Simulation summary

Task: estimate the vdW-DF2 result for Ta(110) with adsorbed SiH2Cl2 and no other surface species or termination layer (coverage 0.81 per nm², reacted: split into SiH (on Ta), H (on Ta) and 2 × Cl (on Ta), 1 Si-H and 2 Si-Cl bonds opened).
Answer: shortest bond from adsorbate Si to surface Ta 2.56 Å